First-principles data

formula	space group	theory	remark	result	experiment
MnN	P4/mmm	DFT (r2SCAN)	the magnetic order is undecided	largest atomic moment 3.43 μB; magnetisation 0.23 T; size of the spin polarisation at Fermi level 21 %; lead of parallel spins over the best other order -171 meV per magnetic atom	MnN (θ, tetragonally distorted rocksalt, I4/mmm): ordered moment = 3.3 μB (for Mn, 298 K, neutron powder diffraction)
Ga₆Au₄Ni₅	I4/mmm	DFT (r2SCAN)	-	volume 14 Å³/atom	-
Al3AsP2	Cmc21	DFT (r2SCAN)	-	net moment 0.0 μB/atom	-
VTi₂C₃	Immm	DFT (r2SCAN)	-	density 5.22 g/cm³; energy above competing phases 22 meV/atom; cohesive energy 6.98 eV/atom; states at Fermi level 0.34 per eV per atom	-
In₅CrTi	Cmmm	revTPSS	-	volume 21 Å³/atom	-
In₂Ba₆O	C2/m	r²SCAN+rVV10	-	density 5.07 g/cm³; energy above competing phases 28 meV/atom; cohesive energy 3.32 eV/atom; states at Fermi level 0.76 per eV per atom	-
ScCu₃Ho₂O₆	P6₃/mcm	DFT (r2SCAN)	-	energy of formation -2.6 eV/atom	-
CrSb₂O₁₄S₂	R3̄	DFT (r2SCAN)	-	energy of formation -1.3 eV/atom	-